crystal, space group, functional, result
NiSi2, No. 225, PBEsol, "elastic stiffness constant C44 75.62 GPa; Poisson's ratio (Voigt–Reuss–Hill average) 0.351; speed of sound (longitudinal, polycrystalline) 6.839 km/s; polycrystalline transverse sound velocity 3.272 km/s; Debye temperature from elastic constants 465.3 K"
Ga3PAsSb, No. 156, PET-OMat-S (machine-learned potential), "elastic stiffness constant C44 32.19 GPa; Poisson's ratio (Voigt–Reuss–Hill average) 0.241; HV (empirical estimate) 5.384 GPa; speed of sound (longitudinal, polycrystalline) 4.629 km/s; polycrystalline transverse sound velocity 2.705 km/s; Debye temperature from elastic constants 306.2 K"